Within DD-r2SCAN, Ag on Si's site in 3C-SiC in F-43m (net spin 3 μB at charge 0 and 2 μB at charge -1) (remark: the spin is unsure; such barriers missed their lab check, and real ones can be far lower) is found to have a Marcus capture barrier (electron capture at charge 0) of 0.30 eV and a Marcus capture barrier (hole capture at charge -1) of 2.23 eV. Within DD-r2SCAN, an arsenic dopant on an indium site (As(In)) in zinc-blende InP in #216 (overall spin moment 0 μB when the defect charge is +2, 1 μB when it is +1) (remark: such barriers missed their lab check, and real ones can be far lower) is found to have a Marcus capture barrier (electron capture at charge +2) of 0.35 eV, a classical capture barrier from the configuration-coordinate curves (hole capture at charge +1) of 0.12 eV and a Marcus capture barrier (hole capture at charge +1) of 0.10 eV. Within DD-r2SCAN, an osmium dopant on a titanium site (Os(Ti)) in rutile TiO2 (overall spin moment 2 μB when the defect charge is 0, 1 μB when it is -1) (remark: the carrier changes its orbital on the way; depends on the cell's size; such barriers missed their lab check, and real ones can be far lower) is found to have a Marcus capture barrier (electron capture at charge 0) of 0.00 eV. Within r²SCAN, Ti on Ga's site next to a vacancy of O in β-Ga2O3 in C2/m (on the Ga site with 6 O neighbours at a mean 2.00 Å and the O site with 3 Ga neighbours at a mean 1.87 Å, net spin 0 μB at charge +1 and 1 μB at charge 0) (remark: the pair isn't bound at some charges; the host also self-traps holes; from an extrapolated curve; such barriers missed their lab check, and real ones can be far lower) is found to have a Marcus capture barrier (hole capture at charge 0) of 0.75 eV. Within HSE, a magnesium dopant on a zirconium site (Mg(Zr)) in monoclinic ZrO2 (overall spin moment 1 μB when the defect charge is +1, 0 μB when it is 0) (remark: the same atoms are lower as another defect; from an extrapolated curve; such barriers missed their lab check, and real ones can be far lower) is found to have a Marcus capture barrier (electron capture at charge +1) of 2.25 eV.